DFT results

Au4GaSc2Zn (R-3m), (11-20)-oriented surface, 9.2 Å thin film; HISS; work function Φ 4.29 eV
HfNb2Ta2, (0001) film, approximately 10 Å thick, indexed in the ordered unit cell, with Ti on the outermost Ta sites; rev-vdW-DF2; work function Φ 3.82 eV
Mo2PtTi3 (P4/mmm), (110)-oriented surface, 8.9 Å thin film; r²SCAN+SOC; work function Φ 4.38 eV
CoFe4Ni2Pd (I4mm), (100)-oriented surface, 9.0 Å thin film; LDA; work function Φ 4.60 eV